| Formula | System | Method | Remark | Result |
|---|---|---|---|---|
| reaction 1/2 [Al(N(CH3)2)3]2(g) + 1/3 [CuCl]3(g) → Cu(s) + Al(N(CH3)2)2Cl(g) + 1/2 HN(CH3)2(g) + 1/2 CH3NCH2(g) | - | optB88-vdW//rev-vdW-DF2 | this method missed its lab check, putting depositions too far uphill | reaction energy from total electronic energies 0.54 eV; reaction free energy ΔG(T = 200 °C, p_i = 1 bar for each gas) -0.55 eV; reaction free energy ΔG(T = 300 °C, p_i = 1 bar for each gas) -0.76 eV; reaction free energy ΔG(T = 400 °C, p_i = 1 bar for each gas) -0.97 eV |
| alpha-aluminium oxide | germanium-for-aluminum substitution paired with a hafnium-for-aluminum substitution, charge +1, spin 1/2, about C3 symmetry, nucleus: O with 4 Al at 1.86 to 1.98 Å, 4.91 Å from the atom with the most spin, mean of 3 alike | PBEsol on HSE06 geometries | this charge is never the stable one | isotropic part of the ¹⁷O hyperfine tensor -4.42 MHz; ¹⁷O anisotropic hfi parameter (A∥ − a)/2 -1.02 MHz; ¹⁷O nuclear quadrupole coupling e²Qq/h 2.69 MHz; spin-up minus spin-down electron count in the atom's Voronoi cell 0.006 electrons |